Calculated properties

compound & symmetry & system & theory & E$_{vac}$ − E$_{CBM}$ [eV] \\
\hline
Sc2S3 & Fddd & (100) surface, 3.7 Å film & HSEsol & 3.82 \\
rhombohedral sodium azide (10$\bar{1}$0) & - & 7.4 Å thick film & PBEsol & 2.56 \\
SrGeSe$_{3}$ (001) & C2/m & 9.4 Å thick film & LDA & 3.44 \\
KICl$_{2}$ (potassium iododichloride) & P6$_{3}$/mmc & (11$\bar{2}$0) surface plane, 10.0 Å thick film & r2SCAN & 3.75 \\
NaGeP (11$\bar{2}$0) & P6$_{3}$mc & 5.4 Å thick film & PBEsol & 3.00 \\
Cd$_{4}$ZnS$_{4}$Se (11$\bar{2}$0) & R3m & 4.1 Å thick film & PBEsol & 3.81 \\
MgSnSi2O6 & C2/c & (001) surface, 5.1 Å film & r2SCAN & 2.20 \\
BSe (boron monoselenide) & - & 2D sheet & WC & 2.52 \\
Lu$_{2}$ZrO$_{5}$ & - & film, in (001) orientation,, approximately 11 Å thick, indexed in the ordered unit cell, with La on the outermost Lu sites & MS1 & 0.66 \\
Cs$_{2}$Rb$_{2}$OAt$_{2}$ (100) & I4/mmm & 5.7 Å thick film & r2SCAN & 1.35 \\
Li$_{4}$SSe (101) & P4/mmm & 16.7 Å thick film & LDA & 1.71 \\
KPbP (11$\bar{2}$0) & P6$_{3}$mc & 4.1 Å thick film & PBEsol & 2.21 \\